Calculated properties

| Crystal | Symmetry | Method | Bulk modulus [GPa] |
|---|---|---|---|
| tetragonal TiReO4 | #109 | r2SCAN | 266 |
| cubic LiMnAs | #216 | r2SCAN+rVV10 | 56 |
| thortveitite (scandium disilicate) | #12 | r2SCAN | 173 |
| Sm5Fe2Ga | I4/mcm | r2SCAN | 48 |
| tetragonal beryllium phosphide (Be3P2) | #141 | r2SCAN | 96 |
| monoclinic MgTi2VN4 | #13 | r2SCAN | 240 |
| tetragonal SmCoSi | #129 | r2SCAN | 80 |
| tetragonal ScTa3V2Fe12 | #119 | r2SCAN | 175 |